{"formula": "amorphous Ga2O3", "case": "Ga atom (bonded to 5 O; 3.38 Å from the defect) at interstitial H (charge +1; as a hydroxyl; nearest metals Ga at 2.4 Å, Ga at 2.5 Å, Ga at 2.8 Å, Ga at 3.3 Å and Ga at 3.3 Å)", "xc": "HSE06 on r2SCAN geometries", "remark": "such values missed their lab check; a learned potential made the glass; includes a lasting rearrangement of the glass", "⁷¹Ga quadrupolar coupling constant C_Q [MHz]": -21.7}